{"compound": "calcium iridium oxide (CaIrO4)", "space_group": "P21", "method": "r2SCAN meta-GGA", "computed E_g (with SOC) [eV]": 0.10}